Within DFT (r2SCAN), LaIrGe3 [I4mm] is found to have a density of 9.09 g/cm³, an energy above competing phases of -56 meV/atom and a states at Fermi level of 0.28 per eV per atom.